Calculated properties

With r²SCAN, we obtain for a Ga atom (bonded to 4 O; 3.33 Å from the defect) at an O vacancy (charge +2; the missing O was bonded to 3 Ga; nearest metals Ga at 2.2 Å, Ga at 2.5 Å, Ga at 2.6 Å, Ga at 3.1 Å and Zn at 3.1 Å) in amorphous gallium zinc oxide with an atomic Ga:Zn ratio of 5:1 (remark: such values missed their lab check; a learned potential made the glass) a quadrupole coupling C_Q of ⁷¹Ga of 19.2 MHz and a field-gradient asymmetry η of 0.56. Calculations on a Ga atom (bonded to 4 O and 1 H; to 4 O without the defect; 1.86 Å from the defect) at an O vacancy with one H 2.4 Å away (charge -1; as H on metal; the missing O was bonded to 1 Ga and 2 Zn; the metals nearest to the vacant site are Ga at 1.4 Å, Zn at 1.6 Å, Zn at 1.7 Å, Ga at 3.3 Å and Ga at 3.4 Å) in amorphous gallium zinc oxide with an atomic Ga:Zn ratio of 1:1 with r²SCAN (remark: such values missed their lab check; a learned potential made the glass; metals trap two of the electrons) yield a quadrupole coupling C_Q of ⁷¹Ga of -21.6 MHz and a field-gradient asymmetry η of 0.71. With HSE06 on r²SCAN geometries, we obtain for a Ga atom (bonded to 4 O; to 5 O without the defect; 2.55 Å from the defect) at an O vacancy holding one H (charge -1; as H on metal; the missing O was bonded to 3 Ga; nearest metals Ga at 1.9 Å, Ga at 1.9 Å, Ga at 2.0 Å, Ga at 2.6 Å and Ga at 3.2 Å) in a-Ga<sub>2</sub>O<sub>3</sub> (remark: such values missed their lab check; a learned potential made the glass; metals trap two of the electrons) a quadrupole coupling C_Q of ⁷¹Ga of 14.4 MHz. With HSE06 on r²SCAN geometries, we obtain for a Ga atom (bonded to 4 O at 1.87 to 1.99 Å) in amorphous In-Ga oxide (In:Ga = 1:5) (defect-free, quenched sample 3) (remark: such values missed their lab check; a learned potential made the glass) a quadrupole coupling C_Q of ⁷¹Ga of 30.7 MHz.